1. Mn3Ge (P6_3/mmc): DFT (PBEsol) density of states within about 0.4 eV of the Fermi energy 1.237 states/eV per atom, spin polarisation near the Fermi level 39.25 %, largest single-site spin moment (m_max) 1.461 μ_B [experiment: ordered moment 2.4 μB (D0_19, for Mn, 77 K, composition Mn3.4Ge)]
2. WMo2Cr (P4mm), rhenium atom occupying a tungsten lattice site (Re_W), 1 out of 8: DFT (LDA) density of states within about 0.4 eV of the Fermi energy 0.750 states/eV per atom
3. Hf3ZrN (Pm-3m): hybrid DFT (HSE06) density of states within about 0.4 eV of the Fermi energy 0.709 states/eV per atom, polycrystalline shear modulus in the Voigt-Reuss-Hill approximation 81.46 GPa, polycrystalline Young's modulus (Hill) 205.9 GPa, elastic modulus C11 226.1 GPa, elastic modulus C12 104.6 GPa, elastic modulus C44 99.14 GPa
4. Ta4WTe10 (Cm): rVV10 density of states within about 0.4 eV of the Fermi energy 0.631 states/eV per atom
5. Co2PtNi3 (C2/m): DFT (PBEsol) density of states within about 0.4 eV of the Fermi energy 1.230 states/eV per atom, spin polarisation near the Fermi level -61.70 %, largest single-site spin moment (m_max) 1.849 μ_B
6. W3Ge (Pm-3n): HSE12s density of states within about 0.4 eV of the Fermi energy 0.383 states/eV per atom
7. HfPd2Au (P4/mmm), neutral Pd-on-Hf antisite, 32-atom cell: DFT (r2SCAN) density of states within about 0.4 eV of the Fermi energy 0.314 states/eV per atom
8. La3YNi8 (Cm), neutral nickel vacancy (V_Ni) (site 4 of 4), 36-atom supercell: BEEF-vdW density of states within about 0.4 eV of the Fermi energy 0.712 states/eV per atom
9. Ta6W5Mo (Immm): DFT (PBEsol) density of states within about 0.4 eV of the Fermi energy 0.747 states/eV per atom, polycrystalline shear modulus in the Voigt-Reuss-Hill approximation 83.82 GPa, polycrystalline Young's modulus (Hill) 227.2 GPa, polycrystalline Poisson's ratio ν (Hill average) 0.355, speed of sound (longitudinal, polycrystalline) 4.598 km/s, transverse elastic wave velocity in the polycrystal 2.180 km/s
10. AuCuIn2Sn4 (P2/m): WC density of states within about 0.4 eV of the Fermi energy 0.438 states/eV per atom
11. Ir7Al (Fm-3m): optB88-vdW density of states within about 0.4 eV of the Fermi energy 0.811 states/eV per atom
12. Fe2Ni10AsP (I4/mmm): hybrid DFT (HSE06) density of states within about 0.4 eV of the Fermi energy 0.208 states/eV per atom, spin polarisation near the Fermi level -7.89 %, largest single-site spin moment (m_max) 3.595 μ_B
13. HfNbSn2S8, neutral antisite hafnium on the tin sublattice (Hf_Sn) (site 1 of 2) in a sheet, 36-atom supercell: DFT (PBEsol) density of states within about 0.4 eV of the Fermi energy 0.260 states/eV per atom
14. Mg2ScCu (P4mm), neutral antisite copper on the scandium sublattice (Cu_Sc), 32-atom supercell: DFT (LDA) density of states within about 0.4 eV of the Fermi energy 0.609 states/eV per atom
15. Pd13Au3 (Amm2), iron atom occupying a palladium lattice site (Fe_Pd) (site 1 of 7), 1 out of 26: DFT (PBEsol) density of states within about 0.4 eV of the Fermi energy 1.336 states/eV per atom, spin polarisation near the Fermi level -11.16 %, largest single-site spin moment (m_max) 3.404 μ_B
16. Zr3ZnO (Cmcm): AM05 density of states within about 0.4 eV of the Fermi energy 0.709 states/eV per atom